Computed values

- amorphous multicomponent oxide with In, Ga and Zn cations in a mole ratio of 1:3:2, Zn atom (bonded to 4 O; 2.67 Å from the defect) at an O vacancy holding one H (charge -1; as H on metal; the missing O was bonded to 1 In, 1 Ga and 1 Zn; nearest metals Zn at 1.5 Å, Ga at 1.6 Å, In at 2.4 Å, Ga at 3.1 Å and Zn at 3.3 Å): r²SCAN (remark: such values missed their lab check; a learned potential made the glass; the structure isn't a minimum in HSE06; metals trap two of the electrons, and in HSE06 such forms are almost never as stable as charge +1) ⁶⁷Zn C_Q -12.0 MHz, η (EFG) 0.60
- bare Ru(0001) vs. a-SiO2 (4.1 OH/nm²), initial uptake of bis(cyclopentadienyl)ruthenium after the inhibitor butylphosphonic acid (100 Pa; a full layer wherever it stays), p_precursor = 10 Pa: transition-state theory on r2SCAN+rVV10 (no better than guessing on published processes) (remark: this method missed its lab check on sticking probabilities; first steps on ideal surfaces, not a film's selectivity; one patch of a glass that a learned potential made; the slab has a lower form; this approach missed its lab check on selectivity; uptake on Ru(0001) is rough) lg of the substrate-to-substrate uptake rate ratio, Ru(0001) divided by SiO2, T = 150 °C -30.8, lg of the substrate-to-substrate uptake rate ratio, Ru(0001) divided by SiO2, T = 250 °C -24.8
- amorphous InGaZnO4 (cooled at 270 K/ps), O atom (bonded to 1 In, 1 Ga and 1 Zn; 2.69 Å from the defect) at an O vacancy holding one H (charge -1; as H on metal; the missing O was bonded to 1 In, 1 Ga and 2 Zn; nearest metals Ga at 1.9 Å, Zn at 2.1 Å, In at 2.3 Å, Ga at 2.4 Å and Zn at 2.5 Å): r²SCAN (remark: such values missed their lab check; a learned potential made the glass; metals trap two of the electrons, and in HSE06 such forms are almost never as stable as charge +1) ¹⁷O quadrupole coupling C_Q (eQV_zz/h) 5.22 MHz, η (EFG) 0.87
- single Pt atom adsorbed on a suspended 2H-MoTe2 monolayer: r2SCAN+rVV10 (remark: the same atoms are lower as another defect; not checked against measurements) neutral defect formation energy referenced to fcc Pt 2.47 eV
- rock-salt magnesium monoxide, magnesium-site aluminum: r²SCAN net atomic charge of Al from Bader analysis, defect charge state +1 2.58 e
- capacitor stack at 0 V (film: wurtzite AlN (0001), both electrodes: Mo-terminated MoN (0001)), 8 cation layers thick, NiAs-type MoN strained to match the film, single domain with abrupt interfaces, layers numbered along the polarization direction: r2SCAN+rVV10 (remark: not checked against measurements) cation–anion polar displacement along the film normal in cation plane 1 0.60 Å, cation–anion polar displacement along the film normal in cation plane 2 0.59 Å, cation–anion polar displacement along the film normal in cation plane 3 0.60 Å, cation–anion polar displacement along the film normal in cation plane 4 0.60 Å, cation–anion polar displacement along the film normal in cation plane 5 0.60 Å, cation–anion polar displacement along the film normal in cation plane 6 0.60 Å
- wurtzite GaN containing 16.7 at.% scandium relative to total cations, (0001)-oriented film at -3% biaxial strain, single Ga40Sc8N48 special quasirandom structure: r²SCAN (remark: not checked against measurements) a lattice parameter 3.145 Å, c 5.318 Å
- gas-phase reaction SnCl2(OMe2) → SnCl2 + Me2O: CCSD(T)//PBE0-D3(BJ) (remark: not checked against measurements) BDE_298 71.9 kJ/mol
- Si2Cl6 adsorbed on Ni-terminated δ-Ni2Si(100) (axes b < a < c): optB88-vdW//rev-vdW-DF2 (remark: the same calculation in rev-vdW-DF2 missed its lab check on binding energies) ΔG_ads (harmonic approximation, 200 °C, 10 Pa) 0.17 eV, ΔG_ads (harmonic approximation, 300 °C, 10 Pa) 0.44 eV, ΔG_ads (harmonic approximation, 400 °C, 10 Pa) 0.70 eV
- gaseous GaMe(Me-amd), name: (N,N'-dimethylacetamidinato)(methyl)gallium: binary-encounter-Bethe (BEB) theory on Hartree-Fock orbitals with an ωB97M-V threshold (remark: not checked against measurements) electron-impact total ionization cross section (TICS) at 50 eV 18.8 Å², electron-impact total ionization cross section (TICS) at 70 eV 20.0 Å², electron-impact total ionization cross section (TICS) at 100 eV 19.5 Å², electron-impact total ionization cross section (TICS) at 200 eV 15.7 Å², electron-impact total ionization cross section (TICS) at 500 eV 9.45 Å², electron-impact total ionization cross section (TICS) at 1000 eV 5.82 Å²
- Fe-doped tetragonal (P42/nmc) Hf0.5Zr0.5O2 with Fe on 12.5% of cation sites and compensating vacancies on 3.12% of O sites, zero stress, one Hf14Zr14Fe4O62 special quasirandom structure (SQS): r2SCAN+rVV10 (remark: the tetragonal cell is distorted, and is tetragonal only on average) density 7.849 g/cc, ω_eff of the polar phonons 282 cm⁻¹
- Pt adatom on a free-standing GaS monolayer containing a single top-layer S vacancy: r2SCAN+rVV10 (remark: this method missed its lab check) binding strength at the deepest site, measured from the isolated atom (positive if bound) 7.37 eV, adsorption energy at the most stable site relative to bulk Pt, negative if more stable than the bulk -1.26 eV, energy of the lowest-energy site referenced to the adatom on the pristine sheet -3.76 eV